Simulation summary

compound, space group, case, method, ¹³C hyperfine A-tensor eigenvalue closest to zero [MHz], A(¹³C) principal value (second largest in magnitude) [MHz], ¹³C hyperfine tensor eigenvalue with the largest absolute value [MHz], core-polarization contribution to the ¹³C isotropic hyperfine coupling constant [MHz]
3C-SiC, F-43m, "P on Si's site next to a vacancy of Si, 3C polytype, charge -1, spin 1, about Cs symmetry, nucleus: C with 3 Si at 1.82 to 1.83 Å, with the most spin, mean of 2 alike", HSE06, 42.8, 43.5, 115, -27.1
C, Fd-3m, "Al on C's site next to a vacancy of C, charge -2, spin 1/2, about C2h symmetry, nucleus: C with 4 C at 1.53 to 1.55 Å, 2.44 Å from the atom with the most spin, mean of 4 alike", HSE06, 7.12, 7.24, 12.8, -1.86